Rb$_{4}$NiO$_{4}$ in C2/m, point defect Va$_\text{Ni}$[0], cell size N$_{atoms}$ = 36
functional: DFT-PBEsol
mean outward displacement of first-shell atoms from the defect site: 0.401 Å
maximum change in position of a host atom: 1.748 Å

MgSO$_{4}$ in I4$_{1}$/amd
functional: hybrid DFT (HSE06)
unit-cell parameter a: 6.606 Å
c: 5.666 Å
density: 3.233 g/cm³
average nearest-neighbor distance: 1.594 Å
minimum atomic pair distance r$_{min}$: 1.473 Å
measured: MgSO4 (orthorhombic): density = 2.93 g/cm³

InGaS$_{3}$ in P6$_{1}$, point defect Va$_\text{S}$[0] (site 2 of 3), 30-atom simulation cell, with respect to the elemental phases
functional: DFT (r2SCAN)
E$_{form}$: 2.29 eV

BiSbAs$_{2}$Se$_{2}$ in C2/m
functional: r2SCAN+D3(BJ)
density: 6.508 g/cm³
average nearest-neighbor distance: 2.609 Å
unit-cell parameter a: 20.80 Å
unit-cell edge length b: 5.615 Å
c: 5.791 Å
angle between the a and c axes of the conventional cell: 105.5 °

pyrite-type PdN$_{2}$, point defect As$_\text{Pd}$, with 6.25% arsenic
functional: DFT (r2SCAN)
remark: doubtful
mean dopant-site bond length (CN = 6): 2.216 Å

Sr4Ag2Cu2BiAs3 in Imm2
functional: DFT (r2SCAN)
average distance from Bi to its 3 nearest neighbors: 2.718 Å

ScCrS$_{3}$ in R-3, point defect Va$_\text{Sc}$[0], cell size N$_{atoms}$ = 30
functional: hybrid DFT (HSE06)
mean outward displacement of first-shell atoms from the defect site: 0.093 Å
maximum change in position of a host atom: 0.150 Å

Ba4LaO5 in I4
functional: WC
density of states within about 0.4 eV of the Fermi energy: 0.196 states/eV per atom

Ga$_{2}$Al$_{2}$B$_{3}$As$_{7}$ in I-4m2, point defect S$_\text{As}$ (site 1 of 4), with 7.14% sulfur
functional: AM05
remark: doubtful: the moment doesn't fit the electron count, so bands are partly filled on this k-mesh
total magnetization of the cell: 0.607 μ_B
maximum spin magnetic moment on a single atom: 0.155 μ_B

Mg$_{3}$ScNi$_{4}$ in P4/mmm
functional: hybrid DFT (HSE06)
remark: doubtful: it includes the strain energy of another functional's geometry
formation enthalpy: -0.25 eV atom⁻¹

LaCuIn in P31m, Mg substituting for In, 1 in 9
functional: DFT-PBEsol
substitution energy E$_{sub}$: 0.69 eV

MgTi$_{4}$InN$_{2}$ in P-6m2, (11-20) slab, 7.6 Å thin film
functional: r2SCAN+D3(BJ)-ATM
remark: doubtful: it includes the strain energy of another functional's geometry
γ$_{surf}$: 2.18 J m-2